DFT results

compound; case; functional; shortest bond length from Cd to the ligand's phosphoryl O [Å]; longest bond length from Cd to the ligand's phosphoryl O [Å]; shortest bond length from Cd to water [Å]; longest bond length from Cd to water [Å]
[Cd(C2H6O7P2)(H2O)4](aq); "octahedral, singlet, ligand bound by 2 phosphoryl O, protonated at alcohol O and phosphoryl O ×2; ligand, in any protonation state: 1-hydroxyethane-1,1-diphosphonate"; B3LYP-D4/C-PCM with no outer waters; 2.312; 2.328; 2.335; 2.351